{"compound": "Hf2Sc2N3(201) surface", "space_group": "C2/m, no. 12", "method": "DFT (r2SCAN)", "electron work function [eV]": 2.88}
{"compound": "Sb3Te2", "space_group": "P-3m1, no. 164", "method": "DFT (PBEsol)", "G-modulus [GPa]": 28, "elastic modulus (E) [GPa]": 68}
{"compound": "GaNiTi(0001) surface", "space_group": "P-62m, no. 189", "method": "RPA, on RPBE's structures", "ΔE_ads of CO at the RPA level [eV]": -2.67}
{"compound": "NbSiSb", "space_group": "P4/nmm", "system": "(001) surface", "method": "DFT (r2SCAN)", "electron work function [eV]": 4.89}
{"compound": "stannite CdCu2SiTe4", "space_group": "I-42m, no. 121", "method": "hybrid DFT (HSE06)", "calculated smallest direct gap [eV]": 1.22}
{"compound": "Al7AgBa2", "space_group": "P-4m2, no. 115", "method": "DFT (r2SCAN)", "mean atomic volume [A^3/atom]": 23.6}
{"compound": "Mo5V", "space_group": "Cmmm, no. 65", "method": "DFT (LDA)", "net magnetic moment μ [μ_B/atom]": 0.00}
{"compound": "InCd2CuSe4", "space_group": "I-42m, no. 121", "method": "r2SCAN+rVV10", "compression modulus [GPa]": 59}
{"compound": "MgNi3C", "space_group": "Pm-3m", "method": "DFT (r2SCAN)", "remark": "the magnetic order is undecided", "maximum on-site magnetic moment [μB]": 0.16, "magnetization [T]": 0.12, "absolute spin polarisation at the Fermi level [%]": 65, "energy of the lowest non-ferromagnetic order relative to the ferromagnetic state [meV per magnetic atom]": 1}
{"compound": "LiBiBr4", "space_group": "P2/c", "method": "r2SCAN+rVV10", "formation energy per atom [eV atom⁻¹]": -1.10}
{"compound": "Ir4Mg3U", "space_group": "P4/mmm, no. 123", "method": "DFT (r2SCAN)", "net magnetic moment μ [μ_B/atom]": 0.07}
{"compound": "V3K3O8", "space_group": "P-3m1, no. 164", "method": "r2SCAN+U+rVV10", "net magnetic moment μ [μ_B/atom]": 0.00}